First-principles data

Calculations on a 4-atom Sn cluster on bare Si(100), with buckled dimers (p(2×2)) (lowest heaped or upright form) with r2SCAN+rVV10 yield a closest Sn···Sn contact within the cluster of 2.89 Å, a distance to the nearest surface Si atom of 2.68 Å, a net spin magnetization of the cluster by Hirshfeld partitioning of 0.8 Bohr magnetons and a cluster–substrate binding energy excluding the relaxation of the detached cluster (positive = bound) of 7.01 eV.